Calculations on Pu2Na3SbTe6 in No. 12 with r2SCAN+rVV10 yield an a-axis electron effective mass of 5.7 m_0 and an electron effective mass along [010] of 27 m_0.
Calculations on C16H20N2OS in No. 2 with r2SCAN+rVV10 yield an electron effective mass m_e* at 13° from a of 3.6 m_0 and a conduction-band effective mass 13° off the ac-plane normal of 16 m_0.
Calculations on NiTaO4 in I41md with r2SCAN+U yield an electron effective mass in the ab plane of 5.3 m_0 and an electron effective mass along c of 5.7 m_0.
Calculations on C4H3AgN2O in No. 14 with r2SCAN+rVV10 yield an electron effective mass along [010] of 1.1 m_0, a conduction-band effective mass at 2° from the normal to the (001) plane of 4.1 m_0 and an electron effective mass m_e* at 2° from a of 8.0 m_0.
Calculations on CaMn6SiO12 in I41/acd with r2SCAN+U yield an electron effective mass in the ab plane of 2.7 m_0 and an electron effective mass along c of 3.6 m_0.
With r2SCAN+rVV10, we obtain for AgLaTe2 in No. 10 an electron effective mass at 21° from [10−1] of 0.28 m_0, an electron effective mass at 15° from [101] of 0.53 m_0 and an electron effective mass along [010] of 0.70 m_0.
Calculations on TlMnGaF6 in P312 with r2SCAN+U yield an electron effective mass in the ab plane of 0.58 m_0 and an electron effective mass along c of 0.53 m_0.
With r2SCAN+rVV10, we obtain for 3R-tungsten diselenide an electron effective mass in the ab plane of 0.60 m_0 and an electron effective mass along c of 0.48 m_0.
Calculations on Mn2O3F in No. 74 with r2SCAN+U yield an electron effective mass along [010] of 0.40 m_0, an electron effective mass along c of 0.74 m_0 and an a-axis electron effective mass of 0.95 m_0.
Calculations on RuNaKO4 in No. 11 with r²SCAN yield an a-axis electron effective mass of 20 m_0 and an electron effective mass along [010] of 21 m_0.
With r²SCAN, we obtain for Al2CaAs2O7 in No. 155 an electron effective mass in the ab plane of 0.92 m_0 and an electron effective mass along c of 34 m_0.
Calculations on anorthite (CAS2) in No. 2 with r²SCAN yield a conduction-band effective mass at 17° from the normal to the (001) plane of 0.47 m_0, an electron effective mass m_e* at 28° from a of 0.48 m_0 and a conduction-band effective mass 22° off the ac-plane normal of 0.49 m_0.